At the HSE06 + SOC level, Hg0.0625Cd0.9375S/AlAs0.375Sb0.625 on InP(110) (remark: this method failed a lab check: barrier for electrons) shows a conduction-band offset (AlAs₀.₃₇₅Sb₀.₆₂₅ minus Hg₀.₀₆₂₅Cd₀.₉₃₇₅S) of 0.957 eV. According to a dielectric-dependent hybrid + SOC, the β-AlₓIn₁₋ₓGaO₃ (x = 0.5)/β-Ga₂O₃ interface, (001) orientation, at the in-plane lattice constant of β-Al₀.₅In₀.₅GaO₃ has a conduction-band offset (β-Ga₂O₃ minus β-Al₀.₅In₀.₅GaO₃) of -0.088 eV, a computed Eg(β-Al₀.₅In₀.₅GaO₃) of 4.664 eV and a computed Eg(β-Ga₂O₃) of 4.697 eV. According to r2SCAN with HSE06 band edges, a Zr₂Si contact on Si (100), with Hf segregated at the interface (remark: this method failed its lab check) has an electron injection barrier of 0.33 eV and a hole injection barrier of 0.79 eV. According to r2SCAN+rVV10, Fd-3m LaMg2(100) on Pa-3 RuSe2(100) (remark: this method failed a lab check: work of separation) has an interfacial work of separation of 2.92 J/m^2.